DFT results

Q: What does TASK give for monoclinic Na2Al2SSe3 [C2, no. 5]?
A: The calculated band gap is 5.2 eV.

Task: estimate the r2SCAN result for orthorhombic lutetium sulfide [Fddd, no. 70] (on the lattice of Y2S3).
Answer: lowest optical phonon at the zone centre (negative if imaginary) 42.83 cm⁻¹

Task: estimate the r2SCAN result for Cu2ZnIn2Se5 [Cm].
Answer: energy of formation -0.6 eV per atom

Task: estimate the MS-B86bl result for tetragonal Cu4ZrS4 [I-42m, no. 121] (+1.6% biaxial strain in the (110) plane, other dimensions held).
Answer: calculated smallest direct gap 1.759 eV

Q: What does r2SCAN give for rhombohedral Cd2Be2S3Se [R3m, no. 160] (-0.5% uniaxial strain along [1-100])?
A: The mean transverse strain is 0.143 %.

Task: estimate the PBEsol result for CuAlTe2 [I-42d] (-0.8% biaxial strain in the (001) plane).
Answer: lowest optical phonon at the zone centre (negative if imaginary) 56.81 cm⁻¹

Q: What does r2SCAN+SOC give for tetragonal BaAg2Si2 [I4/mmm, no. 139] (+2% biaxial strain in the (110) plane)?
A: The volume is 22 Å³ per atom.

Q: What does EAM (force field) give for cubic Mo6PtCu [Pm-3, no. 200]?
A: The longitudinal speed of sound in a polycrystal is 5.706 km/s, the transverse speed of sound in a polycrystal is 3.014 km/s and the elastic Debye temperature is 400.4 K.

Q: What does PBEsol give for monoclinic In2AlBi3 [Cm, no. 8]?
A: The lowest optical phonon at the zone centre (negative if imaginary) is 19.91 cm⁻¹.

Task: estimate the PET-OMat-S (machine-learned potential) result for Cd2MgSTe2 [P3m1].
Answer: bulk modulus 39 GPa

Q: What does MACE-MPA-0 (machine-learned potential) give for monoclinic ordered Zr0.25Ti0.75Si [Cm, no. 8] (-2% uniaxial strain along [100])?
A: The volume is 16 Å³ per atom.

Task: estimate the PBEsol result for AlPS3Se [P1].
Answer: bulk modulus 23 GPa